Calculated properties

Q: What does r2SCAN+rVV10 give for Cu2Bi2LaO4Se2 in I4/mmm, No. 139?
A: The states at the Fermi level per eV per atom of its element (La 5d) is 0.008, the states at the Fermi level per eV per atom of its element (La 4f) is 0.002, the states at the Fermi level per eV per atom of its element (Bi 6s) is 0.020, the states at the Fermi level per eV per atom of its element (Bi 6p) is 0.037, the states at the Fermi level per eV per atom of its element (Cu 3d) is 0.43 and the states at the Fermi level per eV per atom of its element (O 2p) is 0.016.